First-principles data

K3InCl6 in R-3, neutral Cl vacancy, 30-atom cell; HSE06; computed widest band gap in the vicinity of the Fermi level: 2.781 eV; computed ε(lowest unoccupied) − ε(highest occupied): 1.223 eV; net μ_spin per cell: 1 μ_B; largest single-site spin moment (m_max): 0.304 μ_B